Simulation summary

| Crystal | Space group | Functional | Remark | Alloy formation enthalpy from the P3m1 parent compounds Ga4TeSe3 and Ga4TeS3 [meV atom⁻¹] |
|---|---|---|---|---|
| Ga8Te2Se3S3 | P3m1 | r²SCAN+D4 | doubtful: it includes the strain energy of another functional's geometry | 5.568 |